First-principles data

HISS gives one added water molecule (whole or as two hydroxyls) in amorphous In-Ga oxide (In:Ga = 1:5) (at a site beside a void where it rests at charge 0 as two hydroxyls, with O bonded to Ga at 1.85 Å, Ga at 2.17 Å, and O bonded to Ga at 1.87 Å, Ga at 1.94 Å) (remark: a learned potential made the glass; not checked against measurements, and a related check on crystals missed; one site in one model) an E_2OH − E_molecule of -0.10 eV.

transition-state theory on optB88-vdW//r2SCAN+rVV10 gives bis(acetylacetonato)dicarbonylruthenium adsorbed on clean W(110) surface (in-plane cell area 1.48 nm²) (remark: not checked against measurements; crowded by its periodic images; the adsorbed molecule has a nearly broken bond) a molecular desorption activation energy from the local Arrhenius slope at 250 °C of 4.94 eV, a log10 k_des (k_des in s⁻¹) for desorption of the intact molecule at 150 °C of -36.2, a log10 k_des (k_des in s⁻¹) for desorption of the intact molecule at 250 °C of -24.9, a log10 k_des (k_des in s⁻¹) for desorption of the intact molecule at 350 °C of -17.3 and a log10 k_des (k_des in s⁻¹) for desorption of the intact molecule at 450 °C of -11.8.